Computed values

rhombohedral Zr$_2$V$_3$N$_5$ in R$\bar{3}$m (uniaxially strained by -0.75% along [0001]) was studied in LDA, where its density of states within about 0.2 eV of the Fermi energy equals 0.716 states/eV per atom.